MgAlB4 (magnesium aluminum boride) (space group P6/mmm, no. 191), (2+2) SL by DFT (PBEsol) -> density 2.940 g/cm³, mean distance to the nearest neighbour 1.960 Å, lattice constant a 3.028 Å, lattice constant c 13.45 Å, mean distance from Mg to its 12 nearest neighbours 2.485 Å, mean distance from Al to its 12 nearest neighbours 2.368 Å
O9 Se4 (space group R-3, no. 148), -3% (0001) biaxial strain by HSE06+D3(BJ) -> volume 11.7 Å³ per atom
Al3 As2 P1 (space group P63mc, no. 186), uniaxial strain ε = -2% along [1-100] by vdW-DF-cx -> computed smallest direct gap 1.958 eV
Se2 Te2 Ti1 W1 (space group P-6m2, no. 187) by rVV10 -> energy of formation -0.42 eV per atom
intermetallic Hf2WAl3 (space group R-3m, no. 166), uniaxial strain ε = -1.5% along [0001] by PET-OMAD-S (machine-learned potential) -> lowest optical phonon at the zone centre (negative if imaginary) 84.95 cm⁻¹
V2AlC MAX phase (space group P63/mmc), -3% uniaxial strain along [11-20] by r2SCAN meta-GGA -> density of states within about 0.2 eV of the Fermi level 0.519 states/eV per atom, energy relative to the unstrained cell 11.09 meV/atom, uniaxial stress, positive in tension -10.03 GPa
B1 Mg3 N3 (space group P4/mmm, no. 123), uniaxial strain ε = -2.4% along [001] by DD-r2SCANH -> computed smallest direct gap 1.787 eV
CaInAlCl5F (space group P1) by r2SCAN meta-GGA -> mean distance from Cl to its nearest neighbour 2.355 Å
As1 At1 S1 (space group P21/m, no. 11) by r2SCAN meta-GGA -> hole mass (harmonic mean over directions) 0.536 m_e
Au4 Ca1 Sr1 Y2 Zn4 (space group C2/m, no. 12) by DFT (PBEsol) -> bulk modulus 67 GPa
Fe2CoSi (iron cobalt silicide) (space group C2/m, no. 12) by HSE06 hybrid DFT -> density of states within about 0.4 eV of the Fermi level 0.281 states/eV per atom, spin polarisation near the Fermi level -13.47 %, largest spin moment on one atom 3.139 μB
LaPdInGa2 (space group I-4m2), on the lattice of LaPdHgGa2 by HSE06 hybrid DFT -> computed band gap 0.00 eV